Simulation summary

| crystal | symmetry | case | theory | remark | result |
|---|---|---|---|---|---|
| amorphous Si₃N₄ with surface densities of 4.3 NH₂ and 4.3 NH per nm² | - | reaction N-H* + Ru(EtCp)2 → N-Ru(EtCp)* + EtCpH (Ru(EtCp)2 = bis(ethylcyclopentadienyl)ruthenium), 1.16 nm² cell | r²SCAN+rVV10 | one patch of a glass that a learned potential made; the slab has a lower form | ZPE correction to E_TS (reference: separated reactants) -0.12 eV |
| monoclinic zirconia | - | Zrᵢ defect, charge +1, spin 1/2, about C1 symmetry, nucleus: Zr with 7 O at 2.05 to 2.28 Å, 5.32 Å from the atom with the most spin | HSE06 | not checked against measurements | quadrupole interaction constant eQV_zz/h for zirconium-91 -27.5 MHz; quadrupole asymmetry parameter 0.25 |
| an O vacancy with added 2 F near the interface of amorphous HfO2 on amorphous InGa3Zn2O8 | - | 1.0 Å into the amorphous HfO2 from interface 1 | HISS | one site in one model; includes a wider rearrangement of the stack; a lower structure may be missing; not checked against measurements | total binding energy with respect to 2 isolated F atoms (positive = stable), with the charge state held at +2 5.78 eV; binding energy of 2 F relative to free atoms (positive = bound), with the Fermi level at the valence band maximum of amorphous InGa₃Zn₂O₈ 5.78 eV; E_b relative to 2 free F atoms (positive if bound), E_F at midgap of a-InGa₃Zn₂O₈ 6.70 eV; binding energy of 2 F relative to free atoms (positive = bound), with the Fermi level at the conduction band minimum of amorphous InGa₃Zn₂O₈ 10.51 eV |
| single Hf atom on freestanding monolayer 1H-WS₂ with a V_W defect | - | where it lands, in a periodic sheet of 80 atoms | r²SCAN+rVV10 | - | HOMO energy relative to the vacuum level on the atom's side -5.82 eV; E_LUMO vs. vacuum level on the side with the atom -5.57 eV |
| Hf–O bond cleavage in Hf(OH)₃-OHf(OH)₃ (a cluster model of HfO₂) by H₂SO₄ in aqueous solution | - | 3 further explicit waters, etchant at 1 mol/L, its parts already together, a path on which the metal first binds the new group | ωB97M-V/SMD//B3LYP-D4 | this method missed its lab check; the change with temperature is unreliable; the metal has fewer neighbors than in many solids, so may react far more easily than its film; the metal may hold too few waters; ωB97M-V's barriers on metals are below measured ones; forms with a further bridge, which can be much lower, were left out | Δ‡G at 80 °C (greatest increase from the reactants or any preceding local minimum) 58.9 kJ mol⁻¹; decadic logarithm of the Eyring–Polanyi rate per bond in s⁻¹ at 80 °C with the pre-formed etchant complex at 1 mol dm⁻³ 4.2; Δ‡G at 160 °C (greatest increase from the reactants or any preceding local minimum) 59.4 kJ mol⁻¹; decadic logarithm of the Eyring–Polanyi rate per bond in s⁻¹ at 160 °C with the pre-formed etchant complex at 1 mol dm⁻³ 5.8 |
| bare buckled-dimer Si(100), p(2×2) cell, following hydrogen adsorption to 13.5 × 10¹⁴ cm⁻² | - | 1.18 nm² cell | r²SCAN+rVV10 | a rebuilt layer, which a real surface needn't reach | pre-modification mean Bader charge, lifted surface Si bonded to 3 added H -0.35 e; mean Bader charge of lifted surface Si bonded to 3 H from the added atoms, after modification 2.10 e; bond length d_avg before modification (unbroken backbonds to Si neighbors, lifted surface Si coordinated to 3 added H) 2.338 Å; average length of the intact Si–Si back bonds after surface modification, for a lifted surface Si bonded to 3 added H 2.352 Å |
| EtNH2 adsorbed on Ir(111), with a quarter layer of O in fcc hollows (2×2) | - | coverage 0.98 per nm², intact | r²SCAN+rVV10 | not checked against measurements | E_ad (negative values indicate attraction to the surface) -1.98 eV |
| bare Ru(0001) | - | ordered monolayer of the amine C12H27N (R-NH2 → RNH2*, R = dodecyl) | optB88-vdW on rev-vdW-DF2 geometries | this kind of calculation missed its lab check | grafting density σ with minimum energy per molecule (σ = 3.97, 4.54 or 5.29) 3.97 molecules/nm² |
| NiSi₂ (nickel disilicide) | - | open step along [11-2] on the (111) surface, fluorite structure, unreconstructed, terrace ending in a whole Si-Ni-Si layer, one layer high, from the vicinal (021) surface with terraces 3.8 Å wide, lowest-energy edge termination in PBEsol at midway chemical potentials, whose least coordinated atom is Si with 6 neighbours, with 1 more Si atom per period than the crystal and its terraces would have | GGA-PBEsol | such dipoles came out smaller than the few measured ones | step-induced dipole moment μ per edge repeat (μ > 0 lowers the work function) -0.239 D |
| an intermediate of the gas-phase ligand exchange Cu(Me-amd) + AlH3 → CuH + AlH2(Me-amd) | - | singlet, with both the old and the new bonds; Me-amd: N,N'-dimethylacetamidinate | PBE0-D3(BJ)//ωB97X-D3(BJ) | not checked against measurements | H_rel (298 K, separated reactants as zero) -293.0 kJ mol⁻¹ |
| CuAu-type In₀.₅Ga₀.₅As | - | V_Ga–Si_In pair, an ordered alloy, in its lowest form at each charge | HSEsol | not checked against measurements | Ω_rel for q = -2 with E_F at the valence-band maximum -30.8 Å^3; defect relaxation volume in charge state -2 at E_F = E_CBM -61.4 Å^3; rate of change of the formation energy with equibiaxial tensile strain in (001), charge -2, Fermi level at the top of the valence band 173 meV/%; lower limit over orientations of the formation energy vs. tensile strain slope, [100] uniaxial stress in the tetragonal setting, charge -2, Fermi energy at the valence band edge 84 meV/%; maximum strain derivative of the defect formation energy over orientations, uniaxial tension along [100] of the tetragonal cell, charge state -2, Fermi level at the VBM 86 meV/% |
| the reaction CH3OH* → CH3* + OH* on Al/Co-terminated CoAl(110) | - | - | harmonic transition-state theory on optB88-vdW//rev-vdW-DF2 | the same calculation in rev-vdW-DF2 missed its lab check on barriers; the program warned about an electronic state | log₁₀ of the forward rate constant k_f (s⁻¹) at 200 °C 1.9; log₁₀ of the forward rate constant k_f (s⁻¹) at 300 °C 3.9; log₁₀ of the forward rate constant k_f (s⁻¹) at 400 °C 5.3; lg(k_rev/s⁻¹) at 300 °C, site-normalised, unit coverages -6.1; log10 of the reaction probability per gas-surface collision at 300 °C -6.6 |
| gas-phase reaction SiMe3Cl + H2O → SiMe3(OH) + HCl | - | - | ωB97M-V//PBE0-D3(BJ) in PySCF | - | ΔrH(298 K) 10.6 kJ mol⁻¹ |
| the aqueous cleavage of the B-F bond of [BF3-F]⁻ by acid hydrolysis with H3O⁺ | - | 3 further explicit waters, etchant at 1 mol/L, direct path with no adduct | ωB97M-V/SMD//B3LYP-D4 | this method missed its lab check | gas-phase electronic component of the free-energy barrier at 25 °C -362.9 kJ mol⁻¹; solvation contribution to the Gibbs free energy of activation (implicit solvent, 25 °C) 438.2 kJ mol⁻¹; zero-point component ΔE_ZPE of the Gibbs activation energy at 25 °C -0.9 kJ mol⁻¹; ΔH‡_thermal (25 °C, excl. ZPE) 2.9 kJ mol⁻¹; -TΔS term in the Gibbs free energy barrier at 25 °C 42.0 kJ mol⁻¹ |
| zinc-blende aluminum arsenide | F-43m | Ta_Al defect | DD-RSH-CAM | - | closest tantalum–arsenic distance, charge state +2 2.48 Å; Ta off-site displacement, q = +2 0.09 Å; closest tantalum–arsenic distance, charge state +1 2.50 Å; Ta off-site displacement, q = +1 0.07 Å; closest tantalum–arsenic distance, charge state 0 2.52 Å; Ta off-site displacement, q = 0 0.02 Å |
| the gas-phase dissociative ionization e⁻ + TeOF3 → TeF3 + O⁺ + 2 e⁻ | - | - | ωB97M-V//ωB97X-D3(BJ) | not checked against measurements | thermodynamic threshold (T = 0 K) 16.70 eV |